Pt-Sn compound PtSn₄ (Ccce), (0 0 1) surface, film 6.5 angstroms in thickness / PBE / mean NN distance: 2.681 Å / film thickness (nucleus to nucleus): 5.115 Å / shortest interatomic contact: 2.655 Å
BaSr₃In₄O₁₀ (barium strontium indium oxide) (P1) / PBE / average bond length from Sr to its 7 closest atoms: 2.675 Å
MnAsPO₆ (P312) / PBEsol (remark: doubtful) / harmonic average of the effective mass of holes over crystal directions: 1.258 m_e
MoSeTe (P3m1) / rev-vdW-DF2 / calculated smallest valence-to-conduction band gap at the same k-point: 0.768 eV
Ag (Fm-3m), (1 1 1) surface, film 12.0 angstroms in thickness / r2SCAN+rVV10 (remark: doubtful: it includes the strain energy of another functional's geometry) / surface energy: 1.16 J/m²; vs measured: Ag (Fm-3m): mean surface energy = 1.14 J/m² (crystal-vapor)
YAlO₃ (yttrium aluminum oxide) (R-3c), (11-20) surface, film 8.0 angstroms in thickness / PBEsol (remark: doubtful: it includes the strain energy of another functional's geometry) / surface energy: 1.61 J/m²
tetragonal InAgS₂, (1 1 0) surface, film 8.2 angstroms in thickness / HSE06@PBE / IP: 6.58 eV
CdZn₃O₄ (cadmium zinc oxide) (P3m1) / PBE+D3 (remark: doubtful: it includes the strain energy of another functional's geometry) / ΔHf: -1.32 eV/atom
In5P4As (I-4m2), (100) surface, 6.4 Å film / LDA / IP: 5.29 eV
GeSi₃O₈ (Pmmm), neutral vacant O site (site 2 of 4), supercell size: 36 atoms / HSE06@PBE / calculated max. energy gap near EF: 3.949 eV / calculated HOMO-LUMO gap: 3.949 eV
SnSi₂Ge₃ (P3m1), (11-20) surface, 4.1 Å film with H-terminated surfaces / PBEsol / IP: 4.72 eV
B₂NAs (P-4m2), Te dopant on an As site, 1 out of 8 / PET-OMat-S (machine-learned potential) / substitution energy E_sub: 3.16 eV
Co-Ni-Al compound CoNiAl₂ (P4/mmm), (1 1 0) surface, film 6.1 angstroms in thickness / PBE / work function φ: 4.78 eV
alpha-SnO (P4/nmm), In dopant on a Sn site, 1 out of 16 / LDA / near-Fermi-level density of states (DOS, window half-width ≈ 0.4 eV): 0.096 states/eV per atom
GaAl3N4 (Cm), (010) surface, 7.8 Å film / HSE06@PBE / IP: 6.59 eV
CdZnCl₄ (cadmium zinc chloride) (C2/m), sheet, 1L / HSE06@PBE / calculated band-gap energy: 5.52 eV
CaZn₂As₂ (calcium zinc arsenide) (P-3m1), Sb dopant on a Zn site, 1 out of 12 / r2SCAN / cell parameter a: 4.183 Å / lattice constant c: 7.137 Å / doped-site bond distance d_avg, averaged over the 4 nearest neighbours: 2.850 Å / ΔV_atom/V_atom: 3.755 %
MgHgS₂ (magnesium mercury sulfide) (P-4m2) / HSE06 / calculated max. energy gap near EF: 2.103 eV / calculated HOMO-LUMO gap: 2.103 eV
SiGe3 (P-4m2), Bi substituting for Si, 1 in 8 / PBEsol / cell parameter a: 4.011 Å / lattice constant c: 5.655 Å / doped-site bond distance d_avg, averaged over the 4 nearest neighbours: 2.716 Å / ΔV_atom/V_atom: 3.381 %
wurtzite InN (P63mc), (11-20) surface, 5.3 Å film / PBE / IP: 5.18 eV
Au-In-Ga compound Au₂InGa₂ (P6₃/mmc), neutral interstitial B, supercell size: 30 atoms / PBEsol / near-Fermi-level density of states (DOS, window half-width ≈ 0.4 eV): 0.311 states/eV per atom
YTaO4 (P21), neutral Y vacancy, 24-atom cell / r2SCAN / total magnetization of the cell: 1 μ_B / maximum local spin moment: 0.407 μ_B
SnZrS₂Se₂ (P2/m), sheet, 1L / PBE+D3(BJ) / ΔHf: -0.81 eV/atom
Mg6ZnCdO8 (Cm) / HSE06@PBE / calculated band-gap energy: 3.76 eV